rhombohedral perovskite LAO, vacancy–Si defect pair (V<sub>O</sub>–Si<sub>Al</sub>), in its lowest form at each charge / HSE (remark: rough, as the host's stress is far from linear; the pair may not be bound; not checked against measurements) / pressure coefficient of the transition level's height above the valence band (+3/+2): -13 meV/GPa / pressure coefficient of the transition level's depth below the conduction band (+3/+2): 4 meV/GPa
alpha-quartz silicon dioxide, Ga–C defect pair (Ga<sub>Si</sub>–C<sub>O</sub>), in its lowest form at each charge / HSE (remark: the pair may not be bound; depends on the cell's size; energies and stresses disagree on it; not checked against measurements) / pressure coefficient of the transition level's height above the valence band (-1/-2): -172 meV/GPa / pressure coefficient of the transition level's depth below the conduction band (-1/-2): 277 meV/GPa